Relaxed structures from a DFT study of H on N's site at the threading screw (c-type) dislocation in AlN (P63mc)

They can include metastable forms and reference structures, such as a clean host or a free molecule. Learned potentials proposed many of the starting structures, and made any amorphous part.

The defect in the dipole's cell (Al336HN335), relaxed in r2SCAN:
672
Lattice="17.0646 -18.8737 2.4891 20.2065 18.8737 -2.4891 0 0 9.9566" pbc="T T T"
N 26.644 11.687 -1.417
N 17.379 11.672 -1.332
N 15.846 14.325 -1.32
N 20.46 11.695 -1.207
N 23.553 11.697 -1.236
N 18.911 14.407 -1.103
N 22.007 14.406 -1.051
Al 14.231 9.888 -1.023
Al 26.67 9.885 -0.872
Al 15.802 7.223 -0.824
Al 17.353 9.883 -0.766
Al 15.798 12.538 -0.826
N 20.449 17.112 -0.799
Al 25.116 7.193 -0.744
Al 20.454 9.89 -0.654
Al 23.561 9.891 -0.69
Al 25.119 12.582 -0.675
Al 17.35 4.505 -0.557
Al 18.902 7.191 -0.647
Al 22.009 7.192 -0.621
Al 18.9 12.586 -0.625
Al 22.008 12.587 -0.575
Al 20.456 4.498 -0.466
Al 23.573 4.495 -0.518
Al 17.339 15.274 -0.52
Al 20.452 15.281 -0.392
Al 18.907 1.811 -0.232
Al 22.021 1.808 -0.221
N 4.913 4.508 -0.11
N 31.182 1.859 -0.009
Al 1.797 0.889 0.086
Al 4.895 0.887 0.088
Al 35.953 0.885 0.133
N 7.98 4.617 0.095
Al 14.123 -0.921 0.196
Al 7.94 0.93 0.249
N 9.335 2.076 0.172
N 32.827 4.519 0.213
Al 26.571 -0.924 0.303
Al 32.756 0.924 0.258
N 9.6 7.209 0.402
Al 15.773 -3.579 0.489
Al 25.081 -3.592 0.528
Al 6.453 3.598 0.479
N 11.157 9.893 0.545
N 11.07 -4.497 0.601
N 11.16 4.505 0.587
N 29.788 -4.501 0.671
Al 29.693 -1.498 0.737
Al 11.065 1.502 0.672
N 29.708 4.505 0.685
Al 12.67 -3.525 0.822
Al 7.98 6.351 0.807
N 12.711 7.206 0.759
Al 26.602 -6.343 0.895
Al 31.308 3.529 0.9
Al 9.448 3.774 0.881
N 28.187 7.196 0.883
N 14.259 9.901 0.879
Al 28.074 -3.768 0.952
N 12.875 1.963 1.037
N 26.633 9.881 1.028
N 7.979 -4.482 1.056
N 31.504 -1.958 1.104
N 26.62 4.489 1.127
N 14.283 4.555 1.096
N 15.818 7.212 1.076
N 17.362 9.902 1.133
N 15.806 12.603 1.069
Al 11.133 -6.28 1.181
N 9.564 -1.734 1.221
Al 11.119 6.306 1.166
N 25.083 7.191 1.152
N 20.451 9.898 1.246
N 23.542 9.899 1.21
N 25.091 12.6 1.227
Al 9.572 -8.986 1.322
Al 29.741 -6.297 1.27
N 4.901 -4.472 1.345
N 28.196 1.739 1.286
N 17.348 4.476 1.343
Al 29.778 6.284 1.284
N 18.903 7.185 1.253
N 21.995 7.187 1.281
Al 12.674 8.999 1.318
N 18.905 12.61 1.274
N 21.998 12.606 1.325
N 20.445 4.476 1.436
N 23.543 4.479 1.385
N 17.348 15.315 1.371
Al 9.567 -3.615 1.511
N 6.428 -1.771 1.527
Al 28.221 8.985 1.469
Al 14.221 11.691 1.473
N 20.448 15.307 1.506
Al 8.017 -6.296 1.552
Al 31.332 -3.676 1.632
N 34.402 -1.743 1.629
N 15.772 1.75 1.578
N 25.067 1.778 1.572
Al 28.207 3.62 1.583
Al 12.705 3.683 1.557
Al 14.237 6.346 1.574
Al 26.661 6.301 1.64
Al 15.788 9.008 1.62
N 3.348 -1.765 1.667
N 18.883 1.771 1.669
N 21.988 1.773 1.68
Al 25.105 8.987 1.719
Al 17.339 11.692 1.746
Al 26.653 11.655 1.666
Al 15.763 14.392 1.733
Al 17.336 6.299 1.812
Al 18.894 8.991 1.799
Al 22.001 8.992 1.834
Al 23.554 11.687 1.842
Al 6.468 -3.606 1.915
Al 15.774 3.609 1.913
Al 20.446 6.295 1.913
Al 23.554 6.297 1.863
Al 20.446 11.69 1.869
N 17.306 -0.927 1.988
N 20.428 -0.921 1.98
N 23.532 -0.927 2.02
N 1.793 0.93 1.987
N 4.898 0.934 1.994
N 35.942 0.936 2.028
Al 25.108 3.612 1.966
Al 18.881 14.387 1.973
Al 21.999 14.382 2.025
Al 3.357 -3.596 2.074
N 14.098 -0.973 2.117
N 7.946 0.943 2.114
Al 18.886 3.603 2.074
Al 21.997 3.603 2.091
Al 7.881 -0.883 2.223
N 26.575 -0.936 2.167
Al 32.769 -0.943 2.246
Al 10.668 -0.712 2.205
Al 14.139 0.948 2.185
N 32.733 0.978 2.177
N 18.864 -14.373 2.328
N 18.875 -3.606 2.252
N 21.99 -3.608 2.275
Al 4.891 -0.907 2.335
Al 29.309 0.72 2.265
Al 17.319 0.913 2.334
Al 26.521 0.891 2.275
Al 20.434 17.074 2.272
N 15.738 -14.375 2.423
N 20.431 -6.292 2.417
N 15.755 -3.614 2.384
N 25.1 -3.617 2.433
Al 1.796 -0.904 2.373
Al 35.952 -0.904 2.372
Al 20.433 0.913 2.368
Al 23.528 0.914 2.362
N 10.975 1.004 2.435
N 6.474 3.622 2.384
N 17.311 -11.687 2.535
N 20.426 -11.676 2.495
N 18.874 -8.982 2.52
N 17.321 -6.297 2.472
N 23.547 -6.298 2.537
N 29.603 -0.997 2.497
N 23.526 -11.641 2.604
N 21.988 -8.971 2.568
N 14.195 -11.668 2.695
N 15.763 -8.996 2.658
N 25.101 -8.993 2.74
N 14.211 -6.334 2.693
N 12.64 -3.678 2.728
Al 15.745 -1.764 2.724
Al 18.873 -1.776 2.661
Al 21.981 -1.778 2.682
Al 3.348 1.787 2.673
N 9.553 3.7 2.74
N 8.026 6.33 2.707
N 26.647 -6.322 2.794
N 28.178 -3.694 2.811
Al 25.064 -1.782 2.816
Al 6.433 1.787 2.773
Al 34.38 1.768 2.779
N 31.28 3.684 2.804
Al 17.314 -15.292 2.874
Al 20.417 -15.291 2.853
N 12.642 -8.988 2.894
Al 20.432 -4.474 2.9
Al 14.203 -15.295 3.04
Al 18.876 -12.599 3.038
N 11.073 -11.672 2.998
Al 17.331 -4.475 2.954
Al 23.533 -4.479 3.002
Al 9.492 1.855 3.045
Al 4.908 4.487 2.965
Al 15.763 -12.598 3.135
Al 21.975 -12.586 3.077
Al 20.427 -9.879 3.107
Al 18.884 -7.173 3.05
Al 21.977 -7.171 3.097
N 11.086 -6.298 3.082
Al 28.121 -1.848 3.107
N 11.16 6.282 3.067
Al 17.339 -9.892 3.153
Al 23.516 -9.868 3.233
N 9.533 -8.985 3.221
Al 15.793 -7.198 3.197
N 29.779 -6.276 3.171
Al 14.245 -4.533 3.175
Al 7.976 4.526 3.226
N 29.734 6.306 3.185
N 12.71 8.977 3.218
Al 14.229 -9.887 3.34
Al 25.07 -7.195 3.282
Al 26.602 -4.518 3.295
Al 12.728 -1.954 3.314
Al 32.886 4.537 3.251
Al 12.667 -12.58 3.381
N 9.424 -3.721 3.381
Al 31.365 1.96 3.384
N 28.193 8.995 3.369
N 14.264 11.679 3.371
Al 26.635 -9.875 3.477
Al 12.681 -7.197 3.481
N 7.957 -6.326 3.453
N 31.296 -3.521 3.529
N 12.672 3.527 3.455
N 28.069 3.728 3.453
N 14.252 6.276 3.469
N 26.608 6.336 3.541
Al 9.566 7.196 3.473
N 15.81 8.981 3.518
Al 11.121 -9.892 3.628
Al 28.186 -7.185 3.585
N 25.081 9 3.619
Al 11.124 9.893 3.624
N 17.368 11.684 3.642
N 26.636 11.675 3.567
N 15.833 14.39 3.616
Al 11.102 -4.509 3.666
Al 11.075 4.5 3.684
N 17.35 6.272 3.711
N 18.907 8.979 3.698
N 21.998 8.988 3.736
N 23.549 11.703 3.742
Al 9.568 -7.204 3.839
Al 29.7 -4.492 3.767
N 6.427 -3.573 3.825
N 10.964 -1.371 3.799
N 15.789 3.566 3.804
Al 29.744 4.514 3.751
N 20.446 6.276 3.812
N 23.535 6.282 3.765
Al 12.664 7.194 3.849
N 20.457 11.695 3.771
N 29.603 1.373 3.864
N 25.073 3.58 3.876
N 18.91 14.401 3.875
N 22.009 14.408 3.927
N 3.337 -3.568 3.974
N 18.888 3.576 3.973
N 21.984 3.576 3.99
Al 28.215 7.208 3.953
Al 14.227 9.888 3.957
N 7.902 -0.867 4.07
N 14.129 0.869 4.1
N 26.544 0.872 4.123
Al 14.2 4.49 4.149
Al 26.662 9.881 4.11
Al 15.79 12.577 4.129
Al 7.967 -4.591 4.172
Al 9.286 -2.052 4.205
N 4.877 -0.873 4.234
N 32.756 -0.864 4.161
N 17.313 0.88 4.227
Al 26.609 4.596 4.243
Al 15.778 7.194 4.153
Al 25.091 7.222 4.236
Al 17.341 9.885 4.207
N 20.466 17.109 4.173
Al 31.092 -1.763 4.327
N 1.787 -0.875 4.272
N 35.941 -0.871 4.265
N 20.43 0.884 4.267
N 23.52 0.88 4.262
Al 12.464 1.769 4.258
Al 27.926 2.056 4.268
Al 18.887 7.19 4.328
Al 20.447 9.89 4.323
Al 23.552 9.901 4.289
Al 25.117 12.586 4.303
Al 4.899 -4.499 4.424
Al 17.317 4.496 4.418
Al 21.995 7.197 4.359
Al 18.897 12.583 4.352
Al 22.005 12.59 4.403
Al 20.436 4.5 4.512
Al 23.541 4.505 4.463
Al 17.345 15.268 4.457
N 15.81 -1.818 4.62
N 18.9 -1.803 4.56
N 22.016 -1.803 4.583
Al 34.343 -1.797 4.649
N 3.375 1.815 4.574
Al 15.712 1.806 4.597
Al 20.456 15.279 4.582
Al 6.429 -1.805 4.663
N 25.153 -1.807 4.718
N 6.518 1.807 4.674
Al 18.866 1.81 4.739
Al 25.068 1.811 4.707
N 34.437 1.821 4.673
N 17.309 -15.256 4.774
N 20.423 -15.257 4.755
N 20.452 -4.484 4.801
Al 3.341 -1.803 4.75
Al 21.981 1.811 4.763
N 14.185 -15.257 4.934
N 18.877 -12.576 4.932
N 18.891 -7.149 4.942
N 17.335 -4.495 4.854
N 23.572 -4.497 4.905
N 9.699 1.857 4.902
N 4.946 4.49 4.867
N 15.748 -12.578 5.025
N 21.995 -12.571 4.97
N 20.426 -9.871 5.019
N 21.998 -7.181 4.999
N 28.335 -1.856 4.965
N 17.356 -9.883 5.069
N 23.538 -9.87 5.133
N 15.796 -7.224 5.096
N 14.272 -4.611 5.071
N 12.916 -2.071 5.147
Al 17.353 -0.878 5.06
Al 20.452 -0.878 5.057
Al 23.568 -0.876 5.105
Al 1.816 0.89 5.065
Al 4.931 0.886 5.077
Al 35.99 0.889 5.099
N 8.06 4.515 5.117
N 32.903 4.619 5.148
Al 17.305 -17.087 5.177
N 14.222 -9.872 5.24
N 25.112 -7.199 5.179
N 26.689 -4.515 5.186
Al 14.31 -0.922 5.222
Al 26.762 -0.92 5.232
Al 8.129 0.923 5.178
N 31.55 2.078 5.218
N 12.648 -12.533 5.272
Al 18.896 -3.57 5.328
Al 32.943 0.925 5.285
Al 18.871 -14.389 5.417
N 26.668 -9.885 5.376
N 12.654 -7.201 5.383
Al 22.002 -3.57 5.353
N 9.615 7.196 5.371
Al 15.763 -14.398 5.5
N 11.094 -9.882 5.528
N 28.237 -7.199 5.484
Al 20.449 -6.254 5.505
Al 15.796 -3.588 5.451
Al 25.107 -3.577 5.524
Al 6.482 3.576 5.474
N 11.156 9.884 5.524
Al 17.323 -11.705 5.582
Al 20.433 -11.691 5.55
Al 21.969 -8.971 5.643
Al 18.898 -8.917 5.602
Al 17.34 -6.267 5.554
Al 23.541 -6.275 5.619
N 11.091 -4.498 5.566
Al 11.186 -1.497 5.649
N 11.181 4.502 5.578
Al 23.514 -11.669 5.694
Al 15.816 -9 5.725
N 9.54 -7.195 5.74
N 29.809 -4.501 5.661
Al 29.822 1.501 5.716
N 29.727 4.51 5.651
N 12.708 7.192 5.746
Al 14.234 -11.674 5.771
Al 25.08 -8.984 5.817
Al 14.274 -6.346 5.785
Al 9.582 3.529 5.803
Al 8.024 6.294 5.779
Al 26.642 -6.291 5.866
Al 12.803 -3.768 5.857
Al 28.209 -3.525 5.875
Al 31.439 3.772 5.935
N 28.185 7.213 5.854
N 14.262 9.882 5.855
Al 12.684 -8.991 5.968
N 9.375 -1.956 6.017
N 14.271 4.487 6.032
N 15.812 7.189 6.049
N 26.645 9.905 6.01
N 15.846 12.544 6.03
Al 11.123 -11.676 6.083
Al 11.133 -6.298 6.146
N 7.966 -4.546 6.076
N 28.012 1.964 6.08
N 26.608 4.558 6.147
N 25.079 7.215 6.137
N 17.37 9.876 6.106
N 12.687 1.738 6.198
Al 11.117 6.285 6.157
N 18.905 7.178 6.229
N 20.456 9.894 6.225
N 23.545 9.908 6.189
N 25.105 12.611 6.202
Al 9.576 -8.987 6.297
Al 29.738 -6.281 6.26
N 4.9 -4.465 6.324
N 31.319 -1.734 6.267
N 17.348 4.478 6.321
Al 29.775 6.306 6.252
N 21.997 7.187 6.26
Al 12.675 8.987 6.296
N 18.917 12.598 6.254
N 22.007 12.607 6.303
N 20.449 4.474 6.414
N 23.545 4.476 6.363
Al 28.229 9.001 6.447
Al 14.238 11.67 6.44
N 17.381 15.3 6.367
Al 9.545 -3.675 6.537
N 15.82 1.778 6.502
Al 12.683 3.619 6.488
Al 14.232 6.301 6.528
N 20.469 15.306 6.482
Al 8.012 -6.336 6.554
Al 31.31 -3.615 6.562
N 34.451 -1.772 6.553
N 6.477 -1.742 6.559
N 18.901 1.773 6.641
N 25.116 1.751 6.604
Al 28.185 3.682 6.61
Al 26.657 6.346 6.642
Al 15.788 8.989 6.593
Al 26.677 11.691 6.644
N 3.365 -1.762 6.651
N 22.006 1.77 6.665
Al 25.11 9.008 6.702
Al 17.362 11.655 6.723
Al 15.845 14.283 6.732
Al 17.338 6.296 6.79
Al 23.558 6.298 6.841
Al 18.902 8.981 6.777
Al 22.007 8.992 6.813
Al 20.459 11.685 6.849
Al 23.566 11.695 6.82
Al 6.474 -3.6 6.894
Al 15.781 3.612 6.891
Al 25.116 3.608 6.946
Al 20.45 6.292 6.891
N 17.351 -0.926 6.966
N 20.457 -0.92 6.959
N 23.579 -0.927 7
N 1.819 0.93 6.966
N 4.942 0.936 6.972
N 35.985 0.935 7.004
Al 18.892 3.604 7.049
Al 18.913 14.375 6.953
Al 22.018 14.383 7.004
N 17.326 -17.057 7.076
Al 3.362 -3.594 7.056
N 14.306 -0.938 7.088
N 32.939 0.94 7.15
N 8.152 0.979 7.099
Al 22.004 3.601 7.073
N 18.892 -3.604 7.23
N 26.784 -0.975 7.152
Al 8.11 -0.942 7.167
Al 30.212 -0.713 7.248
Al 11.578 0.719 7.179
Al 14.367 0.889 7.198
Al 26.748 0.947 7.221
N 18.879 -14.358 7.317
N 22.007 -3.605 7.253
Al 4.929 -0.904 7.317
Al 32.998 -0.887 7.258
Al 35.99 -0.906 7.344
Al 17.357 0.915 7.308
Al 20.453 0.913 7.347
Al 23.568 0.912 7.346
Al 20.474 17.071 7.256
N 15.751 -14.383 7.399
N 20.482 -11.714 7.429
N 20.455 -6.274 7.402
N 15.78 -3.617 7.357
N 25.122 -3.617 7.419
N 11.279 -0.998 7.41
Al 1.815 -0.904 7.351
N 6.495 3.619 7.37
N 17.261 -11.738 7.458
N 21.959 -8.995 7.544
N 17.328 -6.289 7.453
N 23.552 -6.303 7.518
N 29.91 1.004 7.479
N 23.556 -11.678 7.591
N 15.819 -9.005 7.628
Al 18.901 -1.775 7.642
Al 3.375 1.787 7.646
N 14.212 -11.643 7.672
N 25.098 -9.001 7.713
N 14.236 -6.33 7.686
N 12.701 -3.697 7.716
Al 15.818 -1.781 7.746
Al 22.01 -1.776 7.658
Al 6.504 1.77 7.709
N 9.611 3.682 7.708
N 8.04 6.337 7.671
Al 20.431 -15.285 7.831
N 26.661 -6.338 7.756
N 28.236 -3.68 7.78
Al 25.137 -1.766 7.752
Al 34.452 1.785 7.8
N 31.336 3.7 7.794
Al 17.331 -15.284 7.852
N 12.657 -8.977 7.868
Al 17.348 -4.475 7.936
Al 20.445 -4.465 7.887
Al 4.918 4.479 7.947
Al 14.221 -15.287 8.002
Al 18.879 -12.543 8.014
N 11.084 -11.657 7.986
Al 18.901 -7.196 7.963
N 11.094 -6.274 8.047
Al 23.545 -4.478 7.982
Al 12.761 -1.851 8.02
Al 15.754 -12.616 8.11
Al 21.998 -12.61 8.057
Al 20.412 -9.947 8.125
Al 21.98 -7.184 8.076
Al 31.394 1.854 8.089
N 11.165 6.301 8.058
Al 17.321 -10 8.193
Al 23.519 -9.891 8.204
N 9.541 -8.964 8.198
Al 15.816 -7.204 8.183
N 29.784 -6.301 8.161
Al 14.278 -4.523 8.2
Al 26.63 -4.535 8.225
Al 8.005 4.538 8.155
N 29.737 6.284 8.152
N 12.714 8.986 8.195
Al 14.246 -9.873 8.315
Al 25.078 -7.202 8.252
Al 9.521 1.959 8.295
Al 32.913 4.523 8.279
N 28.195 8.984 8.347
N 14.269 11.674 8.341
Al 12.7 -12.526 8.369
H 18.868 -10.372 8.434
N 7.999 -6.267 8.449
N 31.449 -3.724 8.431
N 9.579 -3.521 8.435
Al 28.152 -1.956 8.359
N 12.825 3.725 8.358
N 14.292 6.33 8.429
Al 26.633 -9.888 8.451
Al 12.689 -7.187 8.454
N 28.22 3.528 8.507
N 26.648 6.279 8.537
Al 9.569 7.198 8.456
N 15.822 8.996 8.494
Al 11.128 -9.875 8.607
Al 28.188 -7.195 8.569
Al 11.148 4.513 8.644
N 25.095 8.985 8.599
Al 11.124 9.886 8.602
Al 11.176 -4.493 8.663
Al 29.774 -4.51 8.727
Al 29.815 4.499 8.748
N 17.365 6.28 8.693
N 23.55 6.273 8.74
N 18.916 8.977 8.678
N 22.005 8.984 8.714
Al 9.587 -7.183 8.83
N 6.46 -3.558 8.785
N 29.914 -1.37 8.843
N 11.285 1.374 8.777
N 15.822 3.578 8.801
N 25.105 3.566 8.837
N 20.458 6.274 8.791
Al 12.682 7.207 8.815
N 18.911 3.575 8.949
Al 28.231 7.193 8.943
N 3.36 -3.567 8.954
N 14.347 0.87 9.046
N 22.007 3.574 8.971
Al 8.049 -4.482 9.13
N 8.12 -0.863 9.082
N 32.974 -0.867 9.105
N 26.76 0.867 9.136
Al 14.282 4.595 9.148
Al 31.592 -2.053 9.248
Al 9.784 -1.763 9.239
N 4.936 -0.872 9.21
N 35.999 -0.873 9.244
N 17.372 0.88 9.208
N 20.461 0.882 9.246
N 23.577 0.878 9.239
Al 12.962 2.056 9.182
Al 26.69 4.49 9.2
N 1.818 -0.875 9.25
Al 28.424 1.767 9.302
Al 4.931 -4.487 9.399
N 18.872 -1.807 9.543
N 3.349 1.815 9.546
Al 6.536 -1.798 9.579
N 15.735 -1.807 9.648
N 21.986 -1.809 9.557
N 25.075 -1.823 9.647
N 6.44 1.826 9.605
Al 15.819 1.811 9.639
Al 25.175 1.804 9.624
N 20.437 -15.257 9.731
Al 3.382 -1.801 9.721
Al 34.451 -1.805 9.689
N 34.364 1.81 9.702
N 17.32 -15.255 9.753
N 17.314 -4.501 9.838
N 20.431 -4.498 9.786
N 14.206 -15.253 9.908
N 18.875 -12.564 9.92
N 18.876 -7.223 9.894
N 23.546 -4.505 9.881
N 12.554 -1.856 9.876
N 15.757 -12.572 10.016
N 21.992 -12.575 9.961
N 20.47 -9.869 10.03
N 21.995 -7.186 9.973
Al 17.317 -0.878 10.05
Al 20.432 -0.881 10.036
N 17.277 -9.883 10.085
N 23.546 -9.879 10.1
N 15.761 -7.196 10.079
N 26.61 -4.615 10.121
N 14.192 -4.513 10.091
Al 23.529 -0.881 10.072
Al 17.331 -17.086 10.157
N 14.198 -9.869 10.213
N 25.089 -7.228 10.152
N 27.965 -2.074 10.192
N 12.659 -12.545 10.267
Al 18.878 -3.575 10.311
Al 21.982 -3.578 10.332
Al 18.88 -14.386 10.381
N 26.669 -9.887 10.354
N 12.637 -7.192 10.353
Al 15.775 -14.392 10.478
N 11.088 -9.882 10.506
N 28.224 -7.206 10.471
Al 17.335 -6.287 10.525
Al 20.427 -6.286 10.47
Al 17.323 -11.697 10.596
Al 20.432 -11.685 10.553
Al 18.878 -9.003 10.575
Al 21.994 -8.966 10.626
Al 23.531 -6.28 10.592
Al 23.521 -11.672 10.662
Al 15.764 -8.976 10.721
N 9.542 -7.189 10.727
Al 14.234 -11.669 10.756
Al 25.076 -9 10.795
Al 14.229 -6.289 10.757
Al 12.671 -8.982 10.949
Al 11.122 -11.68 11.057
N 17.297 -17.06 12.058
